orthorhombic Ti$_2$LuNaO$_6$ (space group Pmn2$_1$), (010) slab by r²SCAN -> IP 6.89 eV
monoclinic SnCoLi$_2$O$_4$ (space group P2/m) by HSE -> maximum local magnetic moment 2.62 μB, μ$_{0M}$ 0.00 T, E(lowest non-FM order) − E(FM) -2 meV per magnetic atom
cubic Ru$_2$Sr$_2$O$_7$ (space group Fd$\bar{3}$m) by r²SCAN -> mass per unit volume 5.71 g/cm3, decomposition energy (negative if stable) 81 meV/atom, E$_{coh}$ per atom 5.17 eV/atom, electronic density of states at the Fermi level N(E$_F$) 0.22 per eV per atom
GdZnSn2 (space group P4/nmm) by r²SCAN -> volume 23.6 Å³ per atom
orthorhombic Zr$_3$CSb (space group Cmcm) by r²SCAN -> volume 18.8 Å³ per atom
Zr6O2N (space group P-31m), (2-1-11) surface by r²SCAN -> work function φ 3.57 eV
orthorhombic Pt$_5$Mg (space group Cmmm), $\mathrm{Al_{i}}$ by r²SCAN -> binding energy (BE) of one additional Al atom -1.06 eV, intercalation voltage for one added Al atom -0.35 V, effective volume of one added aluminum atom 22.0 Å3, change in the cell's net magnetic moment due to a single aluminum interstitial 0.00 μB
orthorhombic HgAg$_2$GeSeS$_3$ (space group Pmn2$_1$) by a learned potential, on slabs that it relaxed and DFT didn't -> area-weighted surface energy of the Wulff shape (MLIP-relaxed slabs, no DFT relaxation) 0.37 J/m², relative area of the predominant {hkl} family on the equilibrium crystal shape (ECS), from MLIP-optimized slabs without DFT reoptimization 39 %, flatness of the equilibrium crystal shape from slabs relaxed with a machine-learning potential rather than DFT 1.161, Wulff shape elongation (MLIP-relaxed slabs, no DFT relaxation) 1.48, equilibrium morphology sphericity (slabs optimised by ML potential, not by DFT) 0.88
monoclinic TaLi$_5$O$_5$ (space group C2/m), $\mathrm{N_{O}}$ by the study of a defect (r2SCAN, along one configuration coordinate) -> full width at half-maximum (FWHM) of the defect-related PL band at 300 K 0.76 eV, defect Huang-Rhys factor S 21.1
monoclinic NiGdO$_2$ (space group P2$_1$/m) by r²SCAN -> compression modulus 123 GPa
orthorhombic Y$_5$Ge$_6$ (space group Cmmm), (010) slab by r²SCAN -> work function φ 2.86 eV
tetragonal MnMgTe$_2$ (space group P$\bar{4}$m2) by HSE -> calculated direct gap E$_g$^dir 3.23 eV, calculated band gap with SOC 3.05 eV
cubic BiNd$_3$O$_6$ (space group Ia$\bar{3}$), (110) slab by r²SCAN -> surface energy 0.93 J/m²
hexagonal Ti$_2$ZrN (space group P6$_3$/mmc) by r²SCAN -> magnetic moment per atom 0.00 μB per atom
chalcopyrite silver aluminum ditelluride, $\mathrm{Be_{Al}}$ by the study of a defect (r2SCAN+rVV10, against HSE06's band edges) -> ΔH$_f$ of the defect at E$_F$ = E$_{VBM}$ + E$_g$/2 in its most favorable growth limit -0.14 eV
V3Ni12Al (space group P-6m2) by r²SCAN -> compression modulus 228 GPa